Simulation summary

[DFT (r2SCAN)] Ba2GeSe2Te2 [P21/m]: mean distance from Te to its nearest neighbour = 2.580 Å
[HSE06@PBE] Ga5AlN6 [P31m], (10-10) surface, 9.5 Å film: calculated band gap = 3.35 eV